Calculated properties

| Compound | Case | Method | Remark | Result |
|---|---|---|---|---|
| gas-phase formation of ZrH₃F and HF from ZrH₂F₂ and H₂ by protonolysis | - | ωB97X-D3(BJ) | - | d(Zr-F) for the reacting bond of reactant 1 1.89 Å; Mayer bond order in reactant 1 of the Zr–F bond involved in the reaction 0.96; Hirshfeld charge q_Zr in reactant 1 0.87 e; length of the H-H bond of the second reactant that undergoes reaction 0.76 Å; H-H Mayer bond order (reacting bond, second reactant) 1.00 |
| amorphous In-Ga mixed oxide with a molar In-to-Ga ratio of 3:1 | In atom (bonded to 6 O; 2.93 Å from the defect) at interstitial H (charge +1; as a hydroxyl; nearest metals In at 2.4 Å, In at 2.4 Å, In at 2.8 Å, In at 2.9 Å and In at 2.9 Å) | r2SCAN | such values missed their lab check, which had only other elements; a learned potential made the glass | nuclear quadrupole interaction constant C_Q(¹¹⁵In) 148 MHz; asymmetry parameter η of the electric field gradient tensor 0.38 |
| wurtzite AlN with Ga on 4.17% of the cation sites and Gd on 4.17% of the cation sites | stress-free, one quasi-random Al44Ga2Gd2N48 cell, lowest unconstrained path found for polarization reversal in 48 formula units | PBEsol | not checked against measurements | ferroelectric switching barrier 84.9 meV per formula unit |
| amorphous HfO2 on amorphous SiO2 | O atom (bonded to 1 H at 0.97 Å and 3 Hf at 2.27 to 2.39 Å; bonded to the added H; 2.3 Å into the amorphous HfO2 from the interface) at an O vacancy with added 2 H (charge +4; 0.3 Å into the amorphous HfO2 from the interface) in a stack | HSE06 | one small model of the interface; includes a wider rearrangement of the stack; an unsure alignment; the passivant doesn't stay bonded at the defect | oxygen partial atomic charge (IAO scheme, ground state) -0.78 e |
| oxidation of the Si-Si bond of SiF-Si by HO₂⁻ in water, at a corner of a ten-atom silicon cage capped with H as on a (111) face (cluster model) | stepwise oxidation mechanism, 3 additional explicit waters, etchant concentration 1 mol/L | ωB97M-V/SMD//B3LYP-D4 | this method missed its lab check | bond-intact intermediate electronic energy relative to separated reactants -55.5 kJ/mol; TS2 electronic energy relative to the reactant asymptote, concerted Si-O formation, Si-Si and O-O cleavage with H transfer -22.2 kJ/mol |
| a-HfO₂ on a-InGaZn₄O₇ | O vacancy (charge +2; 2.7 Å into the amorphous InGaZn4O7 from the interface; nearest its centre are Zn at 2.0 Å, Zn at 2.1 Å and O at 2.4 Å) in a stack | PBEsol on HSE06 geometries | atoms' shifts narrowly missed their lab check; one small model of the interface; includes a wider rearrangement of the stack | defect-induced Zn 2p core-level binding-energy shift without final-state effects, for an individual atom 2.0 Å from the defect centre 0.61 eV; defect-induced Zn 2p core-level binding-energy shift without final-state effects, for an individual atom 2.1 Å from the defect centre 0.38 eV; initial-state O 1s BE shift due to the defect for the atom with the lower of 2 distinct values 2.4 Å from its center 0.26 eV; defect-induced O 1s BE shift without final-state effects (one atom 2.4 Å from the defect center, higher signed value of the 2 site types there) 0.54 eV; defect-induced O 1s core-level binding-energy shift without final-state effects, for an individual atom 2.6 Å from the defect centre 0.42 eV; defect-induced O 1s core-level binding-energy shift without final-state effects, for an individual atom 2.7 Å from the defect centre 0.24 eV |
| SiO₂ on strained Si₀.₇₅Ge₀.₂₅(110) lattice-matched in plane to Si | O atom (bonded to 1 B at 1.35 Å and 1 Si at 1.60 Å with an angle of 151°; bonded to the added B; 4.2 Å into the amorphous SiO2 from the interface) at a Si dangling bond (backed by three O) with B in place of the Si (charge 0; 4.1 Å into the amorphous SiO2 from the interface) in a stack | r²SCAN ΔSCF on HSE06 geometries | atoms' shifts narrowly missed their lab check; one small model of the interface | O 1s binding energy shift with respect to the same atom without the defect 0.24 eV |
| bare (0001)-oriented Ru | band of the skeletal bend at CH bonded to two C and N (mixed with the skeletal bend at N bonded to two C and Ru; rock of CH3 bonded to C; the 3rd highest in wavenumber of 3 such; one mode per cell) at the reacting site after the step SiH3(NiPr2) → SiH3* + NiPr2*, 1.0 nm² surface cell | r²SCAN+rVV10 | such values missed their lab check in r2SCAN+rVV10; the product may have lower forms | harmonic frequency 305 1/cm; harmonic frequency with H replaced by D 266 1/cm |
| 3C-SiC (F-43m) with Be on 3.12% of the C sites (1.5×10²¹ cm⁻³) | periodic array of neutral dopants, at the undoped r2SCAN lattice, site symmetry -42m, no spin-orbit coupling | LAK on r²SCAN geometries | not checked against measurements; another form is close in energy, and other methods may prefer it | total magnetic moment per dopant 2 μ_B; atom-resolved magnetic moment M(Be) 0.43 μ_B; spin magnetic moment on the atoms coordinating Be 0.40 μ_B |
| chlorinated α-Al₂O₃(0001) (terminal Cl: 5.1 per nm², bridging OH: 5.1 per nm²) | reaction O-H* + SiH(NMe2)3 → O-SiH(NMe2)2* + HNMe2 (first ligand exchange), 1.37 nm² supercell | transition-state theory on HSE06-D3(BJ)//r²SCAN+rVV10 | r2SCAN+rVV10 missed its lab check on barriers | log10 of the rate constant in s⁻¹ from an intermediate at 100 °C -25.1; log10 of the rate constant in s⁻¹ from an intermediate at 200 °C -17.0; log10 of the rate constant in s⁻¹ from an intermediate at 300 °C -11.7; log10 of the rate constant in s⁻¹ from an intermediate at 400 °C -8.0 |
| O vacancy with added F near the interface of SiO₂ on the polar faces of 4H-SiC | 0.7 Å into the amorphous SiO₂ from interface 2, the C face (0001̄) of 4H-SiC against SiO₂ | HISS | one site in one model; its depth differs with its charge; not checked against measurements | reaction energy ΔE for passivation with F₂ molecules as the atom reservoir (ΔE < 0 if exothermic, EF at midgap in 4H-SiC) -4.22 eV; reaction energy for defect + HF → passivated defect + 1/2 H₂ (negative if exothermic), Fermi level at midgap of 4H-SiC -1.18 eV |
| [TiCl₂(OH)₃(H₂O)]²⁻ anion in water | octahedral, spin multiplicity 2 | B3LYP-D4/C-PCM with 12 explicit outer waters | - | average Ti–Cl bond length 2.793 Å; mean Ti–O(hydroxido) bond length 1.964 Å; mean Ti–O(water) bond distance 2.182 Å; hydrogen-bond number NHB (donor: solute, acceptor: outer waters) 3; number of H-bonds accepted from outer-shell waters 10 |
| a regular Hf atom (as a self-trapping site) near the interface of HfO2/SiO2 on Si(110) | 0.5 Å into the amorphous SiO2 from interface 3, the second interface of SiO2 with HfO2, at a site bonded to 5 O, Fermi level at the VBM of Si | r2SCAN | one site in one model; not checked against measurements | charge-state 0 formation energy measured from the as-built neutral site 0.00 eV |
| held-flat layered hexagonal Al₀.₇₅Sc₀.₂₅N with 6.25% O substituting on the anion sublattice and 2.08% charge-compensating vacancies on the cation sublattice | -3% biaxial strain relative to the wurtzite phase's (0001) plane, one Al₃₅Sc₁₂N₄₅O₃ SQS cell | r²SCAN+rVV10 | - | mean atomic charge of Al from Bader analysis 2.52 e; mean atomic charge of Sc from Bader analysis 1.85 e; mean atomic charge of N from Bader analysis -2.35 e; mean atomic charge of O from Bader analysis -1.59 e |
| monoclinic ZrO₂ | C substitutional on O (C(O)), O site with 3 Zr ligands, mean bond length 2.09 Å, net spin moment 1 μB when the charge is +1 and 0 μB when it is 0, metastable geometry at charge 0 | r2SCAN | one charge is never the lowest (negative U); this method missed its lab check | trap level Et − Ev (+1/0) 2.74 eV; donor ionization energy (+1/0) 1.41 eV |
| chlorinated monoclinic HfO2(-111), with 2.3 terminal Cl and 6.9 bridging Cl per nm² | one impact of a neutral 15 eV Ar atom, incident along the normal, aimed at a point 0.1 Å from the highest Hf atom, on a line that passes 0.10 Å from Hf at the top and 1.27 Å from O 1.5 Å below the top, slab at 0 K, at the moment of the greatest force on the projectile | r²SCAN+rVV10 on r²SCAN geometries | not checked against measurements; one trajectory, not a mean | potential energy V (zero for the slab at rest with the projectile far away) 10.15 eV |